Pb3MgS2SeTe (No. 107); HSE06; calculated band gap 1.30 eV
AlLiCs2H6 (No. 225); TASK; calculated band gap 4.45 eV